PBE0-D3(BJ) gives the gas-phase reaction GeH4 + NH3 → GeH3(NH2) + H2 an imaginary frequency of the transition state (absolute value) of 1237 cm⁻¹, a d(N-H) of the breaking bond in the transition state of 1.160 Å, a d(Ge-H) of the breaking bond in the transition state of 2.088 Å, a H···H separation in the TS geometry for the nascent bond of 1.217 Å and a Ge···N separation in the TS structure for the nascent bond of 1.995 Å.

transition-state theory on optB88-vdW//r²SCAN+rVV10 gives the reaction BCl3 → BCl2* + Cl* (opening one of the surface's Si-Si bonds) on Cl-terminated Si(100)-(2×1), one Cl per surface dimer atom (1.18 nm² surface unit cell, gas-phase pressure of 10 Pa) (remark: r2SCAN+rVV10 missed its lab check on sticking probabilities; the product can fall back, so it assumes a further step that takes 1 s) a log10(r_net / s⁻¹) per site at 150 °C, competing reactions neglected of -31.1, a log10(r_net / s⁻¹) per site at 250 °C, competing reactions neglected of -27.4, a log10(r_net / s⁻¹) per site at 350 °C, competing reactions neglected of -25.0 and a log10(r_net / s⁻¹) per site at 450 °C, competing reactions neglected of -23.2.

r²SCAN+rVV10 predicts that BH3/(2×2)-O/Ru(0001) with a quarter monolayer of hcp-site O (molecular adsorbate, areal density 0.99 nm⁻²) (remark: at best metastable, as a reacted form is lower in r2SCAN+rVV10) has a minimum B-Ru distance between adsorbate B and surface Ru of 2.17 Å, a minimum H-Ru distance between adsorbate H and surface Ru of 1.71 Å and a largest change in d(B–H) from the free to the adsorbed molecule of 0.173 Å.

r²SCAN gives the fcc Ag(111)/hcp Ru(0001) interface (stack order bottom → top, 12:13 coincidence-lattice match, strained by at most 1.6%, twist angle 16° between consecutive crystals' close-packed rows) (remark: an idealized interface) an out-of-plane layer separation Δz across the Ru-on-Ag interface of 2.43 Å and a minimum interatomic distance d_min between the lower Ag slab and the upper Ru slab of 2.85 Å.

r²SCAN predicts that vacancy-trapped iodine in W (Im-3m, no. 229) (I at a site neighboring 14 W) has a shortest iodine-tungsten distance of 2.79 Å and an I–vacancy distance (vacancy on the nearest ideal W site) of 0.00 Å.

r²SCAN+rVV10 gives Zr on W's site beside a vacancy of S in free-standing monolayer 2H-WS2 (remark: a lower bound, as the guest's own compounds aren't counted; not checked against measurements) a W-rich formation energy for charge state q = 0, with zirconium supplied from its hcp metal of 0.97 eV and a S-rich formation energy for charge state q = 0, with zirconium supplied from its hcp metal of -0.30 eV.

r²SCAN+rVV10 gives a full inhibitor layer of hexamethyldisilazane (bound by SiMe3(NHSiMe3) + H* → SiC3H9* + SiC3H11N) on methylated amorphous SiO2 with 2.8 × 10¹⁴ Si-CH3/cm² and 1.4 × 10¹⁴ OH/cm² (SiOCH model) (1.45 nm² supercell, coverage of 0.7 molecules/nm²) (remark: another form might fill its gaps; one patch of a glass that a learned potential made; the slab may have a lower form) a projected vdW area of the molecules per unit surface area, overlaps counted once of 0.22, a maximum gap diameter, d_max of 10.0 Å and a mean thickness of the molecular layer, from the surface to each molecule's top atom of 3.5 Å.

r²SCAN predicts that vacancy-compensated Mg-doped Pca2₁ Hf0.5Zr0.5O2, Mg on 3.12% of cation sites and vacancies on 1.56% of O sites ((001) film biaxially strained by 0%, one Zr16Hf15MgO63 SQS, P reversal in 32 f.u., lowest path found, path unconstrained) (remark: not checked against measurements; the path passes a structure below both polar states) has a switching barrier E_b of 32.7 meV per formula unit.